Calculations on YbIr₂ (#227) with MGGAC yield a density of states within about 0.4 eV of the Fermi energy of 0.741 states/eV per atom.

With TM, we obtain for TiAlIr₂Co₈ (#115) a density of states within about 0.4 eV of the Fermi energy of 1.085 states/eV per atom, a spin polarization near the Fermi level of -57.93 % and a maximum local spin moment of 1.638 μB.